ordered In0.5Ga0.5S, 2D slab; DFT (PBE); EA: 4.48 eV